Computed values

compound, symmetry, functional, interband ε2 (3 eV), interband ε2 (5 eV)
Ti2MnRu, Fm-3m, r2SCAN meta-GGA, 25, 14